Compound & Space group & Functional & −ΔE$_{rxn}$ with H2O(s) [eV per molecule] & First-step mass uptake from ice [%] \\
\hline
La$_4$BaSi$_3$O$_{13}$ & P6$_3$, No. 173 & DFT (r2SCAN) & 0.04 & 5.5 \\